First-principles data

orthorhombic AgNCO (Cmcm, #63) ((010) plane strained biaxially by +1.6%) was studied in HSE06+D3 (remark: doubtful: it relaxed to a cell whose proportions differ from the given one's by over 8%), where its mean atomic volume equals 16.3 Å³ per atom.
rhombohedral Li2SnGeBr6 (R3, #146) was studied in MACE-MPA-0+D3(BJ) (machine-learned potential) (remark: without LO-TO splitting), where its highest phonon wavenumber at q = 0 (without LO–TO splitting) equals 257 cm⁻¹.
Within DFT-HSE06, Al4NAs2Sb (I-4) is found to have a mean atomic volume of 20.1 Å³ per atom.
tetragonal Ga3P2As (I-4m2, #119) (cell parameters taken from Al3P2As) was studied in DFT-PBEsol, where its computed E_gap equals 1.17 eV.
tetragonal PtNi2Ga (P4/mmm, #123) was studied in DFT (LDA), where its mean atomic volume equals 12.0 Å³ per atom.
CsCl3 (R-3m) was studied in DFT-PBEsol, where its mean atomic volume equals 47.7 Å³ per atom.
cubic Ca2CdSi (Fm-3m, #225) was studied in PET-OMAD-S (machine-learned potential), where its longitudinal wave velocity of the polycrystalline aggregate equals 4.493 km/s, its shear sound speed (polycrystalline) equals 2.614 km/s and its Debye temperature derived from elastic moduli equals 298.6 K.
Within DFT-PBEsol, Cs2Pb2O3 (R-3m) is found to have a ΔEf of -1.27 eV per atom.
TiSi3C4 (R3m) was studied in GFN1-xTB (tight binding), where its computed smallest direct gap equals 0.991 eV.
Within DFT-r2SCAN, tetragonal In5P3Sb2 (I-4m2, #119) is found to have a computed E_gap of 0.19 eV.
Within MACE-MPA-0 (machine-learned potential), Ba2PtCu (Amm2) is found to have a Voigt–Reuss–Hill shear modulus of 15.73 GPa, a Hill Young's modulus EH of 40.21 GPa, a polycrystalline Poisson's ratio ν (Hill average) of 0.278, a longitudinal wave velocity of the polycrystalline aggregate of 2.696 km/s, a shear sound speed (polycrystalline) of 1.495 km/s and a Debye temperature derived from elastic moduli of 157.1 K.
Ga5Al3TeSe7 (P3m1) (-0.75% biaxial strain in the (0001) plane) was studied in r2SCAN+D3(BJ), where its strain energy Es equals 1.081 meV/atom and its mean in-plane normal stress in the tension-positive convention equals -0.925 GPa.